Simulation summary

HfN (Fm-3m, No. 225), F randomly substituted for N, 2.9 per 100 lattice sites, or 6% of the N sites by PBEsol → d<sub>min</sub>(F–F) 2.17 Å, shortest F–N distance 2.37 Å, shortest F–Hf distance 2.02 Å, d<sub>min</sub>(N–N) 3.06 Å, shortest N–Hf distance 2.07 Å, d<sub>min</sub>(Hf–Hf) 2.92 Å